DFT results

Formula & Symmetry & System & Functional & Remark & Result \\
\hline
reaction Cu(Me-amd)* + O* → Cu(CH3NC(CH3)NCH2)* + OH* on Cu(111) & - & Me-amd: N,N'-dimethylacetamidinate & RPBE//rev-vdW-DF2 & this method puts whole depositions too far uphill & reaction energy (each species adsorbed separately) -0.08 eV \\
amorphous mixed oxide of indium, gallium and zinc in the atomic proportions 4:2:3 & - & O atom (bonded to 3 In and 1 Zn; 2.92 Å from the defect) at interstitial H (charge -1; as a hydroxyl; nearest metals In at 2.3 Å, In at 2.5 Å, Zn at 2.5 Å, In at 2.6 Å and In at 2.8 Å) & HSE06 on r²SCAN geometries & such values missed their lab check; a learned potential made the glass; metals trap two of the electrons, and in HSE06 such forms are almost never as stable as charge +1 & quadrupole coupling C_Q of ¹⁷O 1.93 MHz \\
amorphous-phase Y₂Si₂O₇ & - & reaction Y-O + H2O → Y-OH + H-O of one molecule with one Y-O bond, for one 2.19 Å Y–O linkage taken as typical, its attacked Y having 7 bonds to O and its outgoing O having 1 to Si and 2 to Y, at 108° and 141° to the linkage & PBE0-D3(BJ) on r²SCAN+rVV10 geometries & barely checked against measurements; a learned potential made the glass; other bonds change too; probably about 0.2 eV too low, to judge by coupled cluster on molecules; the search is unsure in glasses with a metal; the attacked bond doesn't fully break & transition-state energy (relative to the free gas and the empty glass) 0.67 eV; activation barrier (from the molecule's lowest state beside the bond) 0.35 eV \\
gas-phase reaction TiI4 + H2O → TiI3(OH) + HI & - & - & transition-state theory on ωB97M(2)//PBE0-D3(BJ) & not checked against measurements; the barrier from the reactants' complex may be much higher & log10 of the rate per molecule in s⁻¹ under 100 Pa of the co-reactant (200 °C) -3.4; log10 of the rate per molecule in s⁻¹ under 100 Pa of the co-reactant (300 °C) -2.1; log10 of the rate per molecule in s⁻¹ under 100 Pa of the co-reactant (400 °C) -1.2 \\
pristine Mo(110) & - & surface Mo atom (bonded to H and 10 Mo, and to C and Ru of the adsorbate; 0.1 Å above the adsorbate-free surface's top heavy atom) beside intact adsorbed (2,4-dimethylpentadienyl)(ethylcyclopentadienyl)ruthenium, coverage 0.89 × 10¹⁴ cm⁻² & r²SCAN+rVV10 & partly dissociated, with a bond stretched by over 18% & bond length Mo-H 2.07 Å; shortest bond length Mo-Mo 2.67 Å; longest bond length Mo-Mo 3.18 Å; bond length Mo-C (to the adsorbate) 2.41 Å; bond length Mo-Ru (to the adsorbate) 2.99 Å \\
AlN(0001) with three NH₂ and one NH₃ per four surface Al atoms & - & full inhibitor layer of butylphosphonic acid (bound by BuPO3H2 → PC4H10O3* + H*), 4.0 molecules per nm² in a 1.00 nm² surface cell & optB88-vdW//r²SCAN+rVV10 & r2SCAN+rVV10 missed its lab check on layers' densities and losses; the polar slab has an unscreened field; this layer may not form & mean reaction energy per molecule -1.77 eV; reaction energy of putting back the most weakly held molecule -2.31 eV \\
elementary step SiHF* + * → SiH* + F* on TaSi₂(101̄2) with Si termination & - & - & optB88-vdW//rev-vdW-DF2 & not checked against measurements; the surface itself rearranges & reaction energy (each species adsorbed separately) 0.09 eV \\
CH4 adsorbed on bare Cu2O(111) & - & coverage 0.81 per nm², intact & HSE06-D3//r²SCAN+rVV10 & distant slab atoms move, so it may depend on the cell's size; the surface is metastable, as it has a lower form & adsorption energy (negative if bound) -0.39 eV \\
zincite (ZnO) & - & interstitial iron atom (Feᵢ) & DFT-HSE06 & a lower state may be missing; this method missed its lab check on levels & zero phonon line (electron capture at charge +3) 1.68 eV; relaxation energy (electron capture at charge +3) 1.48 eV \\
electron-impact ion-pair formation from gas-phase AlCl(NiPr₂) giving Al(NiPr₂)⁺ and Cl⁻ & - & - & B2GP-PLYP-D3(BJ)//ωB97X-D3(BJ) & not checked against measurements & thermochemical threshold energy at 0 K 7.18 eV \\
alpha-quartz SiO₂ & P3₂21, #154 & silicon-site arsenic paired with an interstitial hydrogen atom (As(Si)–Hᵢ), charge +1, spin 1/2, about C1 symmetry, nucleus: Si with 4 O at 1.60 to 1.65 Å, 3.19 Å from the atom with the most spin & DD-PBE0 on HSE06 geometries & this charge is never the stable one; the isotropic part lacks core polarization & isotropic ²⁹Si hyperfine coupling a -14.4 MHz; axial ²⁹Si hyperfine coupling b (A∥ = a + 2b) -1.48 MHz \\
gas-phase ion-pair formation e⁻ + Ga(SiMe3)Cl2 → Ga(SiMe3)Cl⁺ (rearranged) + Cl⁻ + e⁻ & - & - & r²SCAN-D4//ωB97X-D3(BJ) & not checked against measurements & thermochemical threshold energy at 0 K 6.39 eV \\
amorphous mixed oxide of indium, gallium and zinc in the atomic proportions 4:1:1 & - & Ga atom (bonded to 4 O; 3.44 Å from the defect) at an O vacancy holding two H (charge 0; as two H on metals; the missing O was bonded to 3 In and 1 Ga; nearest metals In at 2.2 Å, In at 2.2 Å, In at 2.2 Å, Ga at 2.3 Å and In at 3.1 Å) & LAK on r²SCAN geometries & such values missed their lab check; a learned potential made the glass; the sign means little, as η is near 1 & quadrupole coupling C_Q of ⁷¹Ga 17.8 MHz \\
diamond-cubic Ge & Fd-3m & N on Ge's site next to Si on Ge's site, at the measured lattice, charge 0, Cs symmetry, local vibrational mode: the 4th highest of 5 & DFT-r2SCAN & - & harmonic wavenumber 336 cm-1; harmonic wavenumber (¹⁵N in place of ¹⁴N at the defect's N) 336 cm-1; harmonic wavenumber (³⁰Si in place of ²⁸Si at the defect's Si) 328 cm-1 \\
pristine monoclinic ZrO₂(1̄11) & - & C atom (bonded to O and 2 C) of intact adsorbed hexafluoroacetylacetone (enol), coverage 0.75 × 10¹⁴ cm⁻² & r²SCAN ΔSCF on r²SCAN+rVV10 geometries & not checked against measurements; at best metastable, as a reacted form is lower & core-level C 1s binding-energy shift (relative to C bonded to O and 2 C in gaseous Hhfac, 1.23, 1.43 and 1.54 Å from its heavy neighbours) -2.56 eV; initial-state part of the C 1s shift (relative to C bonded to O and 2 C in gaseous Hhfac, 1.23, 1.43 and 1.54 Å from its heavy neighbours) -1.21 eV; final-state (screening) part of the C 1s shift (relative to C bonded to O and 2 C in gaseous Hhfac, 1.23, 1.43 and 1.54 Å from its heavy neighbours) -1.35 eV \\
Sb-doped polar orthorhombic ZrO₂ (Pca2₁) with Sb on 12.5% of cation sites and charge-compensating vacancies on 3.12% of O sites & - & stress-free, one SQS (Zr₂₈Sb₄O₆₂), homogeneous switching, polar layers become spacers and spacers become polar & HSE06 on r²SCAN+rVV10 geometries & not checked against measurements & switching barrier 39.0 meV per formula unit \\
MoO₂I₂ on the Si-terminated (110) surface of Mo₅Si₃ & - & - & detailed balance with unit sticking on rev-vdW-DF2 & this method missed its lab check on binding energies & log10 of the desorption rate constant in s⁻¹ (200 °C) -17.3; log10 of the desorption rate constant in s⁻¹ (300 °C) -11.0; log10 of the desorption rate constant in s⁻¹ (400 °C) -6.7 \\
gaseous AlH2(NHtBu) & - & name: (tert-butylamido)dihydridoaluminium & binary-encounter-Bethe (BEB) theory on Hartree-Fock orbitals with an ωB97M-V threshold & not checked against measurements & total electron-impact ionization cross section at 70 eV 16.5 Å²; total electron-impact ionization cross section at 100 eV 15.9 Å²; total electron-impact ionization cross section at 200 eV 12.5 Å²; total electron-impact ionization cross section at 500 eV 7.22 Å²; total electron-impact ionization cross section at 1000 eV 4.35 Å² \\
a-InGaZnO₄ (cooling rate 3 K/ps) & - & O atom (bonded to 2 In and 2 Ga; 3.04 Å from the defect) at interstitial H (charge -1; as H on metal; nearest metals Ga at 1.6 Å, Zn at 1.8 Å, Zn at 2.5 Å, Ga at 2.6 Å and Zn at 2.7 Å) & DFT-r2SCAN & such values missed their lab check; a learned potential made the glass; usually not the lowest form at this charge; the sign means little, as η is near 1 & quadrupole coupling C_Q of ¹⁷O -4.50 MHz; field-gradient asymmetry η 0.94 \\
Al(CH3)Cp adsorbed on Al-terminated Al3Ti(110) & - & - & RPBE//rev-vdW-DF2 & the same calculation in rev-vdW-DF2 missed its lab check & formation energy (against Al(s), CH4(g) and H2(g)) 6.90 eV \\
Al₇GaN₈ & Cm, #8 & gallium-site arsenic (AsGa), alloy with ordered site occupancies & r²SCAN with HSE06 band edges & such peaks were too low in GaN & emission peak if radiative (hole capture at charge 0) 1.79 eV \\
cod adsorbed on Si-terminated IrSi(011) (axes b < a < c) & - & cod: 1,5-cyclooctadiene & optB88-vdW//rev-vdW-DF2 & the same calculation in rev-vdW-DF2 missed its lab check & adsorption energy (negative if bound) -1.67 eV; formation energy (against CH4(g) and H2(g)) 6.45 eV \\
2H-MoS₂ & - & interstitial hydrogen atom (Hᵢ), 2H phase, experimental lattice constants, charge state +1, C_3v symmetry & RPBE & - & bond length H-S (at the defect) 1.372 Å \\
a free-standing (001) film of 6 cation layers cut from polar orthorhombic (Pca21) HfO2 & - & polar axis c, with 2 HCl taken up on each face per 26 Å² cell, faces named by its polarization as cut & HSE06 on r²SCAN+rVV10 geometries & not checked against measurements; the film left that phase as it relaxed, and what it became depends on the search; sensitive to the arrangement of H & vacuum level at the polarization's positive face minus that at its negative face -0.01 eV \\
otherwise H-covered Si(001)-2×1, with one Sn atom in the nearest like top site that isn't bonded to the site & - & reaction SiHCl3(g) → SiHCl2* + Cl* (dissociative adsorption) at the two atoms of one dimer (bare Si and bare Si), 2.36 nm² cell & rev-vdW-DF2//r²SCAN+rVV10 & r2SCAN+rVV10 missed its lab check on barriers & activation barrier (from the adsorbed state) 0.18 eV; transition-state energy (relative to the separated reactants) -0.20 eV; reverse barrier 2.09 eV; overall barrier (largest rise from any state to a later one) 0.18 eV \\
tetragonal TiPbO₃ & P4mm, #99 & lead-site carbon (CPb) & DFT-r2SCAN & - & distance from the C atom to its nearest neighbour, O (charge +2) 1.28 Å; displacement of the C atom from the lattice site (charge +2) 1.55 Å; distance from the C atom to its nearest neighbour, O (charge 0) 1.36 Å; displacement of the C atom from the lattice site (charge 0) 1.05 Å; distance from the C atom to its nearest neighbour, O (charge -2) 1.26 Å; displacement of the C atom from the lattice site (charge -2) 2.43 Å \\
amorphous In-Ga-Zn oxide (In:Ga:Zn = 1:1:2) & - & Ga atom (bonded to 6 O; 3.67 Å from the defect) at an O vacancy holding one H (charge -1; as H on metal; the missing O was bonded to 1 In, 1 Ga and 2 Zn; nearest metals Zn at 1.9 Å, Zn at 1.9 Å, In at 2.5 Å, Ga at 2.9 Å and In at 3.4 Å) & DFT-r2SCAN & such values missed their lab check; a learned potential made the glass; it may ionize in a larger cell; metals trap two of the electrons, and in HSE06 such forms are almost never as stable as charge +1; includes a lasting rearrangement of the glass & quadrupole coupling C_Q of ⁷¹Ga 18.1 MHz; field-gradient asymmetry η 0.10 \\
second intermediate in the aqueous cleavage of the Si-N bond of Si(NH2)2(OH)-NHSiH3 (a cluster model of silicon nitride) by acid hydrolysis with H3O⁺ & - & no further explicit waters, etchant at 1 mol/L, associative path; at this point: adduct & ωB97M-V/SMD//B3LYP-D4 & - & Si-N Wiberg bond order (bond to the leaving group) 0.44; intrinsic atomic orbital charge on the central Si 1.79 e; intrinsic atomic orbital charge on the leaving N -0.93 e \\
bare RuAl(110) & - & surface Al atom (bonded to 6 Ru and 4 Al, and to Mg of the adsorbate; 0.1 Å below the adsorbate-free surface's top heavy atom) beside reacted MgCp2 (split into C5H5Mg (on Al and Ru) and C5H5 (on Ru)), coverage 1.00 per nm² & r²SCAN+rVV10 & other products may be lower & shortest bond length Al-Ru 2.54 Å; longest bond length Al-Ru 2.59 Å; shortest bond length Al-Al 2.92 Å; longest bond length Al-Al 2.98 Å; bond length Al-Mg (to the adsorbate) 2.96 Å \\
hcp Ru & P63/mmc & Cu on Ru's site & DFT-PBEsol & this method missed its lab check & change in formation energy at a hydrostatic volume change of -1.5% -44 meV; change in formation energy at a hydrostatic volume change of +1.5% 37 meV; change in formation energy at -2% biaxial strain in the (001) plane -129 meV; change in formation energy at +2% biaxial strain in the (001) plane 64 meV; change in formation energy at -1% strain under uniaxial stress along [100] -23 meV; change in formation energy at +1% strain under uniaxial stress along [100] 14 meV \\
reactant complex of the gas-phase reaction Hf(MeCp)2(CH3)2 + HOSiH2OSiH2OH → Hf(OSiH2OSiH2OH)(MeCp)(CH3)2 + MeCpH & - & singlet; second reactant: a molecular model of a pair of neighbouring silanols; surface modeled: silica; MeCpH: 1-methylcyclopentadiene & ωB97X-D3(BJ) & - & Hf-C distance (bond that the reaction breaks) 2.48 Å; Hf-C Mayer bond order (bond that the reaction breaks) 1.54; H-O distance (bond that the reaction breaks) 0.97 Å; H-O Mayer bond order (bond that the reaction breaks) 0.91; Hf-O distance (bond that the reaction forms) 5.34 Å; Hf-O Mayer bond order (bond that the reaction forms) 0.00 \\
rock salt Al0.83Sc0.17N with Y on 16.7% of the cation sites & - & stress-free, one quasi-random Al32Sc8Y8N48 cell & HSE06 on r²SCAN+rVV10 geometries & the same calculation in r2SCAN+rVV10 missed its lab check & energy relative to the wurtzite phase 214.3 meV per formula unit \\